| formula | space group | case | method | heat of formation [eV per atom] |
|---|---|---|---|---|
| Pt32C | Pm-3m | ISPIN = 1 | r2SCAN | 0.06 |
| Sc4Se5S | C2/m | - | r2SCAN | -1.92 |
| ScIn15Te8Se16 | Cm | - | HSEsol | -0.61 |
| Li2Pb2S3 | C2/m | - | r2SCAN+rVV10 | -0.99 |
| YIn2Te4 | R-3m | - | rev-vdW-DF2 | -0.63 |
| BaYAgSe3 | Cmcm | - | r2SCAN | -1.81 |
| Zr2TaC2 | P3m1 | - | r2SCAN | -0.75 |
| AgGa2AsSe2 | I-4m2 | - | r2SCANh | -0.53 |